* CoIn4 in I4/mmm: DFT-HSE06 calculated energy band gap 0.00 eV
* AgCuIn2Te4 in I-42m: DFT-r2SCAN (remark: without LO-TO splitting) ω_max(Γ) 175 cm^-1
* CdZn4S3Te2 in R3m, (11-20)-plane biaxial strain: +0.75%: DFT-HSE06 lattice strain perpendicular to the (11-20) planes -0.601 %
* ZnZrO3 in R-3: rigid-ion Morse (force field) mean atomic volume 11.7 Å^3/atom
* CdZnSi2As4 in I-4, +2% biaxial strain in the (100) plane, other dimensions held: TASK calculated energy band gap 1.68 eV
* Ca2Sn3PbTe6 in C2: DFT (LDA) directional harmonic mean hole mass ⟨1/mh*⟩⁻¹ 0.090 mₑ, mixing enthalpy with respect to Immm CaPb2Te3 and Immm CaSn2Te3 0.231 meV atom⁻¹
* Sc2SiTe in R3m, keeping the Sc2GeTe lattice: DFT-HSE06 calculated energy band gap 0.00 eV
* AlBN2 in Pm, +1.5% biaxial (100) strain at constant perpendicular cell length: r²SCAN+rVV10 E_strain 7.041 meV atom⁻¹, mean in-plane stress σ∥ (positive = tensile) 8.200 GPa